| formula | space group | system | method | remark | work function [eV] |
|---|---|---|---|---|---|
| Ti3Rh4Au(10-10) slab | No. 166 | 6.3 Å film | HSE06 | - | 4.01 |
| Mn6Rh5Pd(010) slab | No. 65 | 12.7 Å film | PBEsol | - | 4.61 |
| SrAuBi2 | - | thin film exposing the (100) face, about 7 Å thick (on the ordered crystal's own axes) | r²SCAN | - | 3.42 |
| Ba7Sr4Ca | - | thin film exposing the (10-10) face, about 12 Å thick (on the ordered crystal's own axes) | PBEsol | - | 2.48 |
| Sr3MgIn | Cmcm | (001) surface, 8.7 Å film | HSE06 | - | 2.94 |
| RuBiO4(001) slab | No. 14 | 7.3 Å film | PBEsol | - | 4.97 |
| Ta5Mo4Co | - | (110) film, about 9 Å thick, with Ni for the outermost Co | HSE06 | - | 4.77 |
| Pt2Zn4AlSi(11-20) slab | No. 187 | 4.2 Å film | BLYP | - | 3.94 |
| RuZn2Si(10-10) slab | No. 194 | 10.3 Å film | BEEF-vdW | - | 4.52 |
| VSn(10-10) slab | No. 191 | 12.5 Å film | r²SCAN | - | 4.17 |
| Sb3AsS6 | - | neutral As vacancy in a sheet, 40-atom cell | MS-B86bl | doubtful | 5.10 |
| KRhSe2(11-20) slab | No. 166 | 5.8 Å film | HSE06 | doubtful | 3.92 |
| Ni5Ga2Sb(100) slab | No. 139 | 5.6 Å film | LDA | - | 4.80 |
| BaGa2Ge2(110) slab | No. 63 | 12.2 Å film | HSEsol | - | 3.11 |
| Nb8Fe(001) slab | No. 69 | 13.6 Å film | HSE06 | - | 4.74 |
| IrCo4Ni2(11-20) slab | No. 160 | 6.3 Å film | PBEsol | - | 4.61 |
| WMoCr | P4/nmm | (100) surface, 6.1 Å film | HSE12s+SOC | - | 3.77 |
| Ti3TaIn2 | P4/mmm | (110) surface, 4.6 Å film | r2SCAN+SOC | - | 4.24 |
| RhZnSb(110) slab | No. 216 | 17.1 Å film | r2SCAN+D3(BJ) | - | 4.63 |
| CdSn4Se5 | - | thin film exposing the (001) face, about 15 Å thick ({100} on the underlying cubic axes) | HSE06 | - | 4.18 |
| CaY2Au2CuIn3(110) slab | No. 38 | 3.6 Å film | HSE06 | - | 3.16 |
| RuCoNi(100) slab | No. 107 | 10.2 Å film | LDA | - | 4.64 |
| CaLaCo4P4(101) slab | No. 123 | 3.5 Å film | r2SCAN+SOC | - | 4.63 |
| Ni2Cu | C2/c | (110) surface, 10.7 Å film | BEEF-vdW | - | 4.74 |
| MgHf2Ni2 | - | thin film exposing the (100) face, about 7 Å thick (on the ordered crystal's own axes), with Ti for the outermost Hf | rev-vdW-DF2 | - | 4.16 |
| MgYTl | - | (10-10) film, about 13 Å thick | PBEsol | - | 3.43 |
| Cu8Al | - | thin film exposing the (100) face, about 8 Å thick ({110} on the underlying cubic axes), with Ni for the outermost Cu | HSE06 | - | 4.41 |
| NbSiSb(101) slab | No. 129 | 6.6 Å film | HSE06 | - | 4.76 |
| Ti3RuZn2 | - | thin film exposing the (101) face, about 9 Å thick ({310} on the underlying cubic axes) | PBEsol | - | 3.87 |
| YPdNiIn | F-43m | (110) surface, 4.6 Å film | PBEsol | - | 3.24 |
| Ti3GeC(110) slab | No. 63 | 6.0 Å film | HSEsol | - | 3.54 |
| Co2Pt | - | thin film exposing the (110) face, about 7 Å thick ({100} on the underlying cubic axes), with Ni for the outermost Co | AM05 | - | 4.76 |